DFT results

Formula & Space group & Case & Functional & Remark & Result \\
\hline
bixbyite In2O3 & - & silicon–fluorine defect pair (Si_In–F_O), charge +2, C1 symmetry, local vibrational mode: the 2nd highest of 5 & r2SCAN meta-GGA & its lab check passed, but had no case like this & harmonic vibrational frequency 760 cm^-1; wavenumber ν̃ in the harmonic approximation (Si-30 replacing Si-28 on the defect's Si site) 752 cm^-1; harmonic LVM frequency with one ¹⁶O located 1.70 Å from the defect Si replaced by ¹⁸O 754 cm^-1 \\
beta-Ga2O3 & - & vacancy–beryllium defect pair (v_O–Be_Ga), charge +1, on the O site with 3 Ga at 1.84 to 1.94 Å and the Ga site with 4 O at 1.84 to 1.87 Å, atom: O with 1 Be at 1.58 Å and 3 Ga at 2.05 to 2.06 Å, 1.6 Å from the defect & r2SCAN ΔSCF & such values missed their lab check & oxygen 1s core-electron binding energy minus its value at the same site in the defect-free lattice 0.01 eV; O 1s core-level binding energy shift relative to the average over O sites in the perfect crystal 0.11 eV; initial-state contribution to the O 1s core-level shift relative to the same site in the perfect crystal -0.20 eV; screening contribution to the O 1s binding-energy shift with respect to the corresponding site in the pristine crystal 0.21 eV \\
layered hexagonal (held flat) Al0.67Sc0.33N with As on 8.33% of the anion sites & - & stress-free, Al32Sc16N44As4 SQS supercell, one configuration & DFT-LDA & not checked against measurements & lattice parameter a 3.481 Å; lattice constant c 4.327 Å \\
amorphous Si44O66 cell representing SiOₓ at x = 1.5 & - & one N2 molecule, at one cell's bottleneck, in a ring of 6 Si and 6 O atoms, centred 1.96 Å from the nearest atom of the undisturbed glass, closest contact N to O 2.44 Å, at the transition state & r2SCAN+rVV10 & the glass is a bond-switching model & molecular Bader charge -0.04 e; molecular bond length d 1.113 Å; maximum displacement d_max of any glass atom 0.49 Å; strain energy E_strain of the host glass 0.58 eV \\
ordered Hf0.5Zr0.5O2 & P2_1 & iron in an interstitial position, chemically ordered alloy, elemental reservoirs (Δμi = 0 for all species) & rev-vdW-DF2 with HSE06 band edges & a lower state may be missing; not checked against measurements & energy of defect formation with the Fermi level at the gap centre 3.21 eV; preferred defect charge q with the electron chemical potential at mid-gap 2 e \\
a single Fe adatom on bare TiC(100) & - & - & transition-state theory on RPBE with r2SCAN+rVV10's prefactor & the same calculation in r2SCAN+rVV10 missed its lab check on barriers & jump rate per path along the easiest diffusion direction at 25 °C 3.1e+08 s⁻¹; jump rate per path along the easiest diffusion direction at 100 °C 2.2e+09 s⁻¹; jump rate per path along the easiest diffusion direction at 250 °C 2e+10 s⁻¹; jump rate per path along the easiest diffusion direction at 400 °C 7e+10 s⁻¹ \\
amorphous In-Ga-Zn oxide (In:Ga:Zn = 1:4:1) & - & O atom (bonded to 2 Ga and 1 Zn; 3.75 Å from the defect) at interstitial H (charge -1; as a hydroxyl; nearest metals Ga at 2.4 Å, Zn at 2.4 Å, Ga at 2.5 Å, Ga at 2.5 Å and In at 2.8 Å) & r2SCAN meta-GGA & not checked against measurements; a learned potential made the glass; metals trap two of the electrons, and in HSE06 such forms are almost never as stable as charge +1; without the cell's charged background, about 0.2 eV higher per unit of positive charge; with the core hole its sign may differ & initial-state chemical shift of the O 1s binding energy from its mean in the defect-free film -0.26 eV; O 1s binding energy shift in the initial-state approximation, relative to the same atom without the defect -0.19 eV \\
HI* → H* + I* on CoSi(100) (Co/Si-terminated) with 6.0 I/nm² preadsorbed & - & 1.17 nm² surface supercell & RPBE//rev-vdW-DF2 & it binds differently on the clean surface; the clean surface's value is doubtful & ETS(covered) − ETS(clean), both relative to the gas phase 1.39 eV \\
amorphous ternary oxide containing gallium and zinc in a mole ratio of 1 to 1 & - & Ga atom (bonded to 4 O at 1.86 to 1.91 Å), defect-free quenched configuration #3 & HSE06 on r2SCAN geometries & such values missed their lab check; a learned potential made the glass; the sign means little, as η is near 1 & ⁷¹Ga quadrupole coupling C_Q (eQV_zz/h) -20.9 MHz \\
bare cubic TaN(100) & - & recoil ejection of N from the surface, θ = 25° from the outward normal, φ random over open azimuths, highest atom N with 5 N-Ta surface bonds, ER = 10.02 eV, 0.77 nm² cell, T = 0 K, one trajectory & r2SCAN molecular dynamics & - & maximum restoring force F_max on N 4.85 eV/Å; nitrogen height increase Δh at peak force 1.44 Å; θ_exit (from the surface normal, as the N comes clear) 70 deg; E_kin,∥(N) on clearing the surface 1.76 eV; Ek(slab) when the N gets clear of the surface 0.31 eV; maximum slab-atom displacement d_max as the N clears the surface 0.30 Å \\
fluorinated monoclinic HfO2(-111) surface (18.3 F/nm²) & - & C atom (bonded to H, 2 C and Hf; one of 5 alike) of intact adsorbed HfCp(NMe2)3, surface concentration Γ = 0.76 nm⁻² & HSE06 ΔSCF on r2SCAN+rVV10 geometries & its lab check passed, but had no case like this; the surface is metastable, as it has a lower form; a bond of the surface opens & BE(C 1s) relative to E_vac of the surface prior to adsorption (single-line experimental calibration) 291.38 eV \\
cuprite (Cu2O) & - & vacancy–magnesium defect pair (v_O–Mg_Cu), charge -1, atom: Mg with 4 O at 1.90 to 2.06 Å, part of the defect & HSE06 ΔSCF on r2SCAN geometries & such values missed their lab check, which had only other elements; the frozen core may make Mg's shifts 10 to 20% too large & Mg 2p binding energy minus that of magnesium substituting for copper in charge state +1 -2.07 eV \\
4H-SiC & - & cadmium-for-silicon substitution, 4H polytype, hexagonal silicon site, q = +1, 3 unpaired spins, without phonon-carrier scattering, defect density 1e20 cm⁻³ & r2SCAN + T-matrix and Boltzmann transport & this method missed its lab check on dopants that give free carriers; the defect's scattering is probably a little low; leaves out scattering by the defect's spin or reorientation & mode-averaged phonon-defect scattering rate at 2 THz with only the interatomic force constants (IFCs) perturbed 0.33 ns⁻¹; mode-averaged phonon-defect scattering rate at 3 THz with only the interatomic force constants (IFCs) perturbed 1.7 ns⁻¹; mode-averaged phonon-defect scattering rate at 4 THz with only the interatomic force constants (IFCs) perturbed 6.1 ns⁻¹; mode-averaged phonon-defect scattering rate at 6 THz with only the interatomic force constants (IFCs) perturbed 79 ns⁻¹; mode-averaged phonon-defect scattering rate at 8 THz with only the interatomic force constants (IFCs) perturbed 130 ns⁻¹; mode-averaged phonon-defect scattering rate at 12 THz with only the interatomic force constants (IFCs) perturbed 84 ns⁻¹ \\
amorphous In-Ga oxide (In:Ga = 1:1) & - & In atom (bonded to 6 O; 3.40 Å from the defect) at interstitial H (charge -1; as H on metal; nearest metals Ga at 1.8 Å, In at 2.1 Å, In at 2.3 Å, In at 3.0 Å and Ga at 3.3 Å) & LAK on r2SCAN geometries & such values missed their lab check, which had only other elements; a learned potential made the glass; usually not the lowest form at this charge & QCC C_Q for In-115 287 MHz \\
SiH2I2 adsorbed on Si-terminated IrSi(011) (axes b < a < c) precovered with 2.5 CH2CHCH2 per nm² & - & 1.57 nm² surface supercell & rev-vdW-DF2 & this method missed its lab check on clean surfaces; it may split as it lands; an adsorbed state may be short-lived; it binds differently on the clean surface & coverage-induced change in adsorption energy from the clean surface (positive if weaker) 0.29 eV \\
TiSi2 (Strukturbericht C54), (113) twin boundary, Ta on Si site & - & A = 0.72 nm² per solute, unit cell set with c > b > a & r2SCAN meta-GGA & not checked against measurements; the fracture surfaces are metastable & Δ(2γ_int) per solute atom in the Rice-Wang model, solute at its most stable site on either fracture surface (negative = embrittling) -0.20 eV; solute-induced change in work of separation, with the solute at its most stable site on either fracture surface -0.04 J m-2; FS segregation energy of the solute from a substitutional site in bulk TiSi2, minimum-energy site on either fracture surface (negative = bound) -2.22 eV \\
a-In–Ga–Zn–O with cation ratio In:Ga:Zn = 2:1:3 & - & O atom (neighbours Zn at 2.02 Å (which has 5 O), In at 2.10 Å (5 O), In at 2.23 Å (6 O)), sample 4, generated by quenching, no defect introduced, smeared by 1 eV, energy axis anchored to the peak position measured for ZnO & r2SCAN with half a core hole & such values missed their lab check; a learned potential made the glass & O K-edge XANES onset energy at σ = 0.25 Mb 530.86 eV; center of gravity of the O K-edge absorption from 528 to 548 eV 538.12 eV; oxygen K-edge absorption peak energy (1st of 4 peaks) 532.7 eV; energy of the 2nd of 4 maxima in the oxygen K-edge X-ray absorption spectrum 536.5 eV; hν at O K-edge XAS peak 3 of 4 538.6 eV; position of the 4th of 4 absorption peaks at the O K edge 546.8 eV \\
a-In–Ga–Zn–O with cation ratio In:Ga:Zn = 10:1:1 & - & O atom (bonded to 4 In; 3.04 Å from the defect) at an O vacancy with one H 2.5 Å away (charge -1; as H on metal; the missing O was bonded to 2 In and 1 Ga; the metals nearest to the vacant site are In at 1.4 Å, Ga at 1.6 Å, In at 2.2 Å, In at 3.2 Å and In at 3.5 Å) & LAK on r2SCAN geometries & such values missed their lab check; a learned potential made the glass; metals trap two of the electrons, and in HSE06 such forms are almost never as stable as charge +1 & oxygen-17 quadrupolar coupling C_Q -1.69 MHz \\
elementary step MoI4* → MoI3* + I* on Zn-covered Mo(110) with 14.3 preadsorbed Zn atoms per nm² & - & 1.12 nm² surface supercell & rev-vdW-DF2 & this method missed its lab check on clean surfaces' barriers & activation barrier relative to the adsorbed reactant 0.36 eV; ETS relative to the gas-phase reactant -2.54 eV \\
bismuth at the Σ9 (114)[1-10] symmetric tilt grain boundary in fcc copper & - & solute coverage of one atom per 1.08 nm² & DFT (PBEsol) & the same calculation in r2SCAN missed its lab check & lowest segregation energy, referenced to a substitutional site in bulk Cu (negative values favour segregation) -1.00 eV \\
the transition state of the gas-phase protolysis Ru(Me-amd)2(CO)2 + N2H4 → Ru(Me-amd)(NH2NH)(CO)2 + HMe-amd & - & singlet path; HMe-amd: N,N'-dimethylacetamidine, Me-amd: N,N'-dimethylacetamidinate & ωB97X-D3(BJ) & - & absolute frequency of the imaginary mode 698 cm^-1; Hirshfeld fragment charge (first reactant) 0.08 e \\
wurtzite GaN & P63mc & As on N's site next to Zn on Ga's site, charge 0, spin 1/2, about Cs symmetry, nucleus: Ga with 3 N at 1.92 to 1.94 Å and 1 As at 2.28 Å, 2.28 Å from the atom with the most spin, mean of 2 alike & HSE06 hybrid DFT & - & CQ(⁶⁹Ga) 12.4 MHz; η 0.62; atomic spin population (Voronoi partitioning) 0.013 electrons; PAW-sphere s spin population of the atom -0.002 electrons; l = 1 component of the spin population in the atom's PAW sphere 0.002 electrons; d-orbital spin population in the atom's PAW sphere 0.006 electrons \\
amorphous ternary oxide containing indium and zinc in a mole ratio of 1 to 2 & - & Zn atom (bonded to 4 O; 3.89 Å from the defect) at interstitial H (charge -1; as H on metal; nearest metals Zn at 1.8 Å, In at 1.9 Å, In at 2.3 Å, Zn at 2.8 Å and Zn at 3.2 Å) & HSE06 on r2SCAN geometries & such values missed their lab check; a learned potential made the glass; usually not the lowest form at this charge; includes a lasting rearrangement of the glass & ⁶⁷Zn quadrupole coupling constant (C_Q) 28.6 MHz \\
the first transition state in the aqueous cleavage of the Si-O bond of Si(NH2)2(OH)-OSiH3 (a cluster model of silicon oxynitride) by H2F3⁻ & - & 3 further explicit waters, etchant at 1 mol/L, associative path; at this point: Si-F forms & ωB97M-V/SMD//B3LYP-D4 & - & Si–O(leaving group) Wiberg bond index 0.70; net atomic charge of the silicon centre from intrinsic atomic orbitals 1.86 e; leaving O atom charge (IAO) -1.03 e; forming-bond Si–F Wiberg index 0.14 \\
NbN & P-6m2 & diffusion of interstitial carbon, ground state C on a N site with that N atom ejected, highest saddle for diffusion in the (001) plane, C coordinated by 2 N & r2SCAN meta-GGA & - & minimum C-N distance 1.57 Å; distance from C to the nearest ideal N lattice site 1.62 Å; C jump distance 2.16 Å \\
a-ZrO2-coated a-Al2O3 & - & O atom (bonded to 3 Al at 1.75 to 1.96 Å; 4.3 Å from the defect's centre; 4.7 Å into the amorphous Al2O3 from the interface) at an O vacancy (charge +2; 3.0 Å into the amorphous Al2O3 from the interface) in a stack & HSE06 hybrid DFT & one small model of the interface; includes a wider rearrangement of the stack & ground-state IAO charge of O -0.89 e \\
pristine Ta(110) & - & ordered monolayer of the carboxylic acid C12H24O2 (R-COOH → RCOO* + ½ H2, R = undecyl), 2-molecule cell, 5.21 molecules/nm² & rev-vdW-DF2 & a carboxylate has bent over, and binds through its carbon too & number of gauche defects in the chains 0 per cell; average number of molecule–surface bonds 8 per molecule; mean bond length between adsorbate O and surface Ta 2.25 Å; mean bond length between adsorbate C and surface Ta 2.54 Å \\
reaction Al(Me-amd)Cl* → Al(Me-amd)* + Cl* on Al/Cu-terminated η2-CuAl(001) (axes b < c < a) & - & Me-amd: N,N'-dimethylacetamidinate & rev-vdW-DF2 & this method puts whole depositions too far uphill & reaction energy at infinite separation of the adsorbed species 0.75 eV \\
aqueous oxidation of the Ge-Ge bond of GeH3-GeH3 (a cluster model of germanium) by H2O2 & - & 3 additional explicit water molecules, 1 M etchant, single-step oxidation & ωB97M-V/SMD//B3LYP-D4 & this method missed its lab check; ωB97M-V's barriers for Ge and SiGe are far above those from measured etch rates & log10 of the Eyring rate constant per bond (s⁻¹) at 25 °C and 1 M etchant -17.3; log k2 (Eyring, per bond, k2 in M⁻¹ s⁻¹, 25 °C, infinite dilution) -17.3 \\
wurtzite AlN & P6_3mc & sulfur–oxygen defect pair (S_N–O_N), ground-state structure at each charge state q & r2SCAN meta-GGA & not checked against measurements & P_min (q = 0), lowest principal value of the elastic dipole tensor Pij (P > 0 for expansion) 16.7 eV; middle principal value of the elastic dipole tensor Pij at q = 0 (positive = expands the crystal) 19.2 eV; highest principal component of the elastic dipole tensor, P_max (charge state 0, positive for expansion of the host) 30.6 eV \\
hydroxylated α-Al2O3(0001), with 15.3 bridging OH per nm² & - & Mo atom (in Cl5Mo; bonded to 5 Cl, and to O of the surface) of reacted MoCl5 (turned into Cl5HMoO (with OH from the slab, with no bond to the surface)), coverage 0.73 per nm² & r2SCAN+rVV10 & other products may be lower & shortest Mo–Cl bond length 2.28 Å; maximum Mo–Cl bond length 2.39 Å; length of the Mo-O bond to the substrate 1.90 Å; vertical distance above the highest heavy atom of the adsorbate-free surface 2.8 Å \\
Ti(OH)3-OTi(OH)3 (TiO2 cluster model) + Cl⁻ at TS1 of aqueous Ti-O bond cleavage & - & 3 further explicit waters, etchant at 1 mol/L, a path on which the metal first binds the new group; at this point: Ti-Cl forms & ωB97M-V/SMD//B3LYP-D4 & - & Ti–O(leaving group) Wiberg bond index 0.54; forming-bond Ti–Cl Wiberg index 0.17 \\